Simulation summary

| crystal | space group | case | functional | surface energy [J/m²] |
|---|---|---|---|---|
| monoclinic InAl2GaAs3Sb(010) surface | Cm | 6.2 Å slab | r2SCAN meta-GGA | 0.7 |